{"formula": "BiNiSe", "sg": "P213", "xc": "r²SCAN", "average linear thermal expansion coefficient at room temperature [10⁻⁶/K]": 12.3, "mean CLTE, 300 K to 1000 K [10⁻⁶/K]": 12.9, "mean linear CTE at room temperature (full QHA) [10⁻⁶/K]": 13.2, "electronic contribution to the CTE [10⁻⁶/K]": 0.1, "average Gruneisen parameter at room temperature": 1.62, "thermal pressure slope αV·KT at room temperature [MPa/K]": 3.3}
{"formula": "stannite Cu2CdSnS4", "xc": "r²SCAN", "average linear thermal expansion coefficient at room temperature [10⁻⁶/K]": 9.5, "mean CLTE, 300 K to 1000 K [10⁻⁶/K]": 10.4, "mean linear CTE at room temperature (full QHA) [10⁻⁶/K]": 10.0, "average Gruneisen parameter at room temperature": 1.12, "thermal pressure slope αV·KT at room temperature [MPa/K]": 2.0, "zero-point lattice expansion ΔV/V [% of volume]": 0.56}